| crystal | case | functional | remark | copper–oxygen bond length [angstrom] | copper–carbon bond distance to the adsorbate [angstrom] |
|---|---|---|---|---|---|
| bare Cu2O(111) | surface Cu atom (bonded to O, and to C of the adsorbate; 0.5 Å below the adsorbate-free surface's top heavy atom) beside intact adsorbed Mo(CO)6, coverage 0.81 per nm² | r2SCAN+rVV10 | another termination may be more stable; the surface is metastable, as it has a lower form; partly dissociated, with a bond stretched by over 18%; includes a rearrangement of the slab; a bond of the surface opens | 1.91 | 1.98 |